DFT results

Calculations on Ba<sub>5</sub>LaO<sub>6</sub> in C2/m, #12 with BEEF-vdW yield a D(E) averaged from about 0.4 eV below to about 0.4 eV above E<sub>F</sub> of 0.205 states/eV per atom.
Calculations on the Mn<sub>3</sub>N (11-20) surface in P-6m2, #187 (5.1 Å film) with PBEsol+DMFT yield a calculated bandgap energy of 0.0 eV.
With rMS-RPBEl, we obtain for Ta substituting for V in VIr3 in Pm-3m (1 in 8) a D(E) averaged from about 0.4 eV below to about 0.4 eV above E<sub>F</sub> of 0.550 states/eV per atom.
Calculations on B19 VPt with TM yield a D(E) averaged from about 0.2 eV below to about 0.2 eV above E<sub>F</sub> of 0.998 states/eV per atom and a mean carrier speed at the Fermi energy of 3.144 10⁵ m/s.
Calculations on the Mo<sub>4</sub>Rh<sub>5</sub>Zn (101) surface in P4/mmm, #123 (5.4 Å film) with r²SCAN yield an average nearest-neighbor distance of 2.558 Å, a film thickness t from the outermost nuclear positions of 4.821 Å and a shortest nearest-neighbor distance of 2.444 Å.
With HSE, we obtain for the BaCu<sub>2</sub>Al (10-10) surface in P6<sub>3</sub>/mmc, #194 (11.1 Å film) a calculated bandgap energy of 0.0 eV.
Calculations on La2PuB6C3 in R-3m with HSE (remark: not the ground state; doubtful: it includes the strain energy of another functional's geometry) yield a formation energy referenced to the R-3m phases of PuB<sub>2</sub>C and LaB<sub>2</sub>C of 15.58 meV/atom.
Calculations on MnV<sub>2</sub>ZrO<sub>6</sub> in R3, #146 with HISS yield a calculated energy separation between the highest filled and lowest empty states of 3.593 eV and a maximum atom-resolved spin moment of 4.386 μ_B.
Calculations on Rb<sub>3</sub>NbSeSTe<sub>2</sub> in Cm, #8 with HSE yield an E<sub>f</sub> of -1.1 eV per atom.
With SG4, we obtain for Ru at the Rh position (Ru<sub>Rh</sub>) in Y<sub>2</sub>Ir<sub>3</sub>Rh in R-3m, #166 (1 in 4) a D(E) averaged from about 0.4 eV below to about 0.4 eV above E<sub>F</sub> of 0.791 states/eV per atom.
Calculations on Pb substituting for Bi (site 2 of 2) in GeBi4Se7 in P-3m1 (1 in 12) with PET-OMat-S (machine-learned potential) (remark: doubtful: it includes the strain energy of another functional's geometry) yield a ΔE<sub>sub</sub> of 0.1 eV.
With SCAN+rVV10, we obtain for the (010) surface of Ag3Zn3Al2 in C2/m (11.4 Å film) a vacuum work function of 4.6 eV.